Relaxed structures from a DFT study of Ru (Fm-3m); in uniaxial strain normal to (100)

They can include metastable forms, forms that only their symmetry keeps from distorting, and reference structures, such as a clean host or a free molecule. Many lattices were held, and may come from another functional.

The crystal (Ru), relaxed in r2SCAN with its uniaxial tensile strain held at 1.2% and no other strain:
{"group": "I4/mmm", "cell": {"a": 2.676, "c": 3.83}, "sites": [["Ru", "2a", 0, 0, 0]]}

The crystal (Ru), relaxed in r2SCAN with its uniaxial tensile strain held at 3% and no other strain:
{"group": "I4/mmm", "cell": {"a": 2.676, "c": 3.898}, "sites": [["Ru", "2a", 0, 0, 0]]}

The crystal (Ru), relaxed in r2SCAN with its uniaxial tensile strain held at 6% and no other strain:
{"group": "I4/mmm", "cell": {"a": 2.676, "c": 4.012}, "sites": [["Ru", "2a", 0, 0, 0]]}

The crystal (Ru), relaxed in r2SCAN with its uniaxial tensile strain held at 9% and no other strain:
{"group": "I4/mmm", "cell": {"a": 2.676, "c": 4.125}, "sites": [["Ru", "2a", 0, 0, 0]]}

The crystal (Ru), relaxed in r2SCAN with its uniaxial tensile strain held at 12% and no other strain:
{"group": "I4/mmm", "cell": {"a": 2.676, "c": 4.239}, "sites": [["Ru", "2a", 0, 0, 0]]}

The crystal (Ru), relaxed in r2SCAN with its uniaxial tensile strain held at 15% and no other strain:
{"group": "I4/mmm", "cell": {"a": 2.676, "c": 4.352}, "sites": [["Ru", "2a", 0, 0, 0]]}

The crystal (Ru), relaxed in r2SCAN with its uniaxial tensile strain held at 18% and no other strain:
{"group": "I4/mmm", "cell": {"a": 2.676, "c": 4.466}, "sites": [["Ru", "2a", 0, 0, 0]]}

The crystal (Ru), relaxed in r2SCAN with its uniaxial tensile strain held at 21% and no other strain:
{"group": "I4/mmm", "cell": {"a": 2.676, "c": 4.58}, "sites": [["Ru", "2a", 0, 0, 0]]}

The crystal (Ru), relaxed in r2SCAN with its uniaxial tensile strain held at 24% and no other strain:
{"group": "I4/mmm", "cell": {"a": 2.676, "c": 4.693}, "sites": [["Ru", "2a", 0, 0, 0]]}

The crystal (Ru), relaxed in r2SCAN with its uniaxial tensile strain held at 27% and no other strain:
{"group": "I4/mmm", "cell": {"a": 2.676, "c": 4.807}, "sites": [["Ru", "2a", 0, 0, 0]]}

The crystal (Ru), relaxed in r2SCAN with its uniaxial tensile strain held at 30% and no other strain:
{"group": "I4/mmm", "cell": {"a": 2.676, "c": 4.92}, "sites": [["Ru", "2a", 0, 0, 0]]}

The crystal (Ru), relaxed in r2SCAN with its uniaxial tensile strain held at 33% and no other strain:
{"group": "I4/mmm", "cell": {"a": 2.676, "c": 5.034}, "sites": [["Ru", "2a", 0, 0, 0]]}

The crystal (Ru), relaxed in PBEsol with its uniaxial tensile strain held at 1.2% and no other strain:
{"group": "I4/mmm", "cell": {"a": 2.665, "c": 3.814}, "sites": [["Ru", "2a", 0, 0, 0]]}

The crystal (Ru), relaxed in PBEsol with its uniaxial tensile strain held at 3% and no other strain:
{"group": "I4/mmm", "cell": {"a": 2.665, "c": 3.882}, "sites": [["Ru", "2a", 0, 0, 0]]}

The crystal (Ru), relaxed in PBEsol with its uniaxial tensile strain held at 6% and no other strain:
{"group": "I4/mmm", "cell": {"a": 2.665, "c": 3.995}, "sites": [["Ru", "2a", 0, 0, 0]]}

The crystal (Ru), relaxed in PBEsol with its uniaxial tensile strain held at 9% and no other strain:
{"group": "I4/mmm", "cell": {"a": 2.665, "c": 4.108}, "sites": [["Ru", "2a", 0, 0, 0]]}

The crystal (Ru), relaxed in PBEsol with its uniaxial tensile strain held at 12% and no other strain:
{"group": "I4/mmm", "cell": {"a": 2.665, "c": 4.221}, "sites": [["Ru", "2a", 0, 0, 0]]}

The crystal (Ru), relaxed in PBEsol with its uniaxial tensile strain held at 15% and no other strain:
{"group": "I4/mmm", "cell": {"a": 2.665, "c": 4.334}, "sites": [["Ru", "2a", 0, 0, 0]]}

The crystal (Ru), relaxed in PBEsol with its uniaxial tensile strain held at 18% and no other strain:
{"group": "I4/mmm", "cell": {"a": 2.665, "c": 4.447}, "sites": [["Ru", "2a", 0, 0, 0]]}

The crystal (Ru), relaxed in PBEsol with its uniaxial tensile strain held at 21% and no other strain:
{"group": "I4/mmm", "cell": {"a": 2.665, "c": 4.561}, "sites": [["Ru", "2a", 0, 0, 0]]}

The crystal (Ru), relaxed in PBEsol with its uniaxial tensile strain held at 24% and no other strain:
{"group": "I4/mmm", "cell": {"a": 2.665, "c": 4.674}, "sites": [["Ru", "2a", 0, 0, 0]]}

The crystal (Ru), relaxed in PBEsol with its uniaxial tensile strain held at 27% and no other strain:
{"group": "I4/mmm", "cell": {"a": 2.665, "c": 4.787}, "sites": [["Ru", "2a", 0, 0, 0]]}

The crystal (Ru), relaxed in PBEsol with its uniaxial tensile strain held at 30% and no other strain:
{"group": "I4/mmm", "cell": {"a": 2.665, "c": 4.9}, "sites": [["Ru", "2a", 0, 0, 0]]}

The crystal (Ru), relaxed in PBEsol with its uniaxial tensile strain held at 33% and no other strain:
{"group": "I4/mmm", "cell": {"a": 2.665, "c": 5.013}, "sites": [["Ru", "2a", 0, 0, 0]]}

The crystal (Ru), relaxed in RPBE with its uniaxial tensile strain held at 1.2% and no other strain:
{"group": "I4/mmm", "cell": {"a": 2.708, "c": 3.875}, "sites": [["Ru", "2a", 0, 0, 0]]}

The crystal (Ru), relaxed in RPBE with its uniaxial tensile strain held at 3% and no other strain:
{"group": "I4/mmm", "cell": {"a": 2.708, "c": 3.944}, "sites": [["Ru", "2a", 0, 0, 0]]}

The crystal (Ru), relaxed in RPBE with its uniaxial tensile strain held at 6% and no other strain:
{"group": "I4/mmm", "cell": {"a": 2.708, "c": 4.059}, "sites": [["Ru", "2a", 0, 0, 0]]}

The crystal (Ru), relaxed in RPBE with its uniaxial tensile strain held at 9% and no other strain:
{"group": "I4/mmm", "cell": {"a": 2.708, "c": 4.174}, "sites": [["Ru", "2a", 0, 0, 0]]}

The crystal (Ru), relaxed in RPBE with its uniaxial tensile strain held at 12% and no other strain:
{"group": "I4/mmm", "cell": {"a": 2.708, "c": 4.288}, "sites": [["Ru", "2a", 0, 0, 0]]}

The crystal (Ru), relaxed in RPBE with its uniaxial tensile strain held at 15% and no other strain:
{"group": "I4/mmm", "cell": {"a": 2.708, "c": 4.403}, "sites": [["Ru", "2a", 0, 0, 0]]}

The crystal (Ru), relaxed in RPBE with its uniaxial tensile strain held at 18% and no other strain:
{"group": "I4/mmm", "cell": {"a": 2.708, "c": 4.518}, "sites": [["Ru", "2a", 0, 0, 0]]}

The crystal (Ru), relaxed in RPBE with its uniaxial tensile strain held at 21% and no other strain:
{"group": "I4/mmm", "cell": {"a": 2.708, "c": 4.633}, "sites": [["Ru", "2a", 0, 0, 0]]}

The crystal (Ru), relaxed in RPBE with its uniaxial tensile strain held at 24% and no other strain:
{"group": "I4/mmm", "cell": {"a": 2.708, "c": 4.748}, "sites": [["Ru", "2a", 0, 0, 0]]}

The crystal (Ru), relaxed in RPBE with its uniaxial tensile strain held at 27% and no other strain:
{"group": "I4/mmm", "cell": {"a": 2.708, "c": 4.863}, "sites": [["Ru", "2a", 0, 0, 0]]}

The crystal (Ru), relaxed in RPBE with its uniaxial tensile strain held at 30% and no other strain:
{"group": "I4/mmm", "cell": {"a": 2.708, "c": 4.978}, "sites": [["Ru", "2a", 0, 0, 0]]}

The crystal (Ru), relaxed in RPBE with its uniaxial tensile strain held at 33% and no other strain:
{"group": "I4/mmm", "cell": {"a": 2.708, "c": 5.093}, "sites": [["Ru", "2a", 0, 0, 0]]}
